Formula; System; Theory; Remark; Result
amorphous gallium-zinc oxide (1:2 Ga:Zn); Ga atom (bonded to 4 O at 1.81 to 1.87 Å) (the lower in coupling of 2 such), sample 5, generated by quenching, no defect introduced; LAK on r²SCAN geometries; "such values missed their lab check; a learned potential made the glass"; quadrupole coupling C_Q of ⁷¹Ga -11.5 MHz
O_i in a-In-Ga-Zn-O (In:Ga:Zn = 1:1:2); where, in charge state 0, a peroxide bond joins an O lying 1.97 and 2.05 Å from two Ga atoms to an O lying 1.92 Å from Ga and 1.95 Å from Zn; HISS; "a learned potential made the glass; not checked against measurements, and a related check on crystals missed; one site in one model; includes a lasting rearrangement of the glass"; transition level below conduction band (0/-2) 1.21 eV